{"formula": "AgGe2P3", "sg": "Cc", "xc": "PET-MAD-S 1.6 (machine-learned potential)", "bulk modulus [GPa]": 71}
{"formula": "InAl2GaAs2Bi2", "sg": "Cm", "xc": "PET-MAD-S 1.6 (machine-learned potential)", "bulk modulus [GPa]": 51}
{"formula": "PtLi", "sg": "Pmmn", "case": "constrained to the PtPd lattice", "xc": "DFT-PBEsol", "bulk modulus [GPa]": 61}
{"formula": "Sc5Zn4Al", "sg": "P4/mmm", "xc": "DFT-r2SCAN", "bulk modulus [GPa]": 82}